First-principles data

| Compound | Space group | System | Functional | Result |
|---|---|---|---|---|
| lutetium scandium nitride LuScN2 | #65 | - | DFT (r2SCAN) | calculated bandgap 0.17 eV |
| Cs2K2Mg4SbAs3 | #107 | (001) plane strained biaxially by -1.5% | DFT (r2SCAN) | cell volume per atom 30.5 Å3/atom |
| BaCuSn3 intermetallic | #107 | (100) plane strained biaxially by -1% | hybrid DFT (HSE06) | electronic density of states near the Fermi level (within about 0.2 eV) 0.232 states/eV per atom; ΔE vs. the undeformed cell -2.921 meV atom⁻¹; average in-plane normal stress (+ tensile, − compressive) 0.116 GPa |
| NiInSn | I4/mmm | - | MACE-MPA-0 (machine-learned potential) | enthalpy of formation -0.10 eV/atom |
| Rh2MnAl intermetallic | #123 | - | PBEsol+DMFT | long-time d-shell moment in the paramagnet (maximum over sites) 3.836 μB; maximum short-time (τ = 0) d-shell moment 3.961 μB |
| CuTlSe2 | I-42d | - | DFT (PBEsol) | G_Hill 18.92 GPa; E_VRH 51.06 GPa; C11 70.39 GPa; C12 49.52 GPa; C13 48.97 GPa; C33 71.59 GPa |
| strontium indium oxide Sr2In2O5 | #121 | - | DFT (LDA) | one-third of the trace of the high-frequency dielectric tensor 4.350; orientationally averaged refractive index in the long-wavelength limit 2.086; n_e − n_o 0.029 |
| TaRu3 intermetallic | #194 | - | HISS | cell volume per atom 14.2 Å3/atom |